{"formula": "zirconium molybdenum oxide ZrMoO5", "sg": "I4/mmm, no. 139", "xc": "r2SCAN+rVV10", "net moment [μB per atom]": 0.00}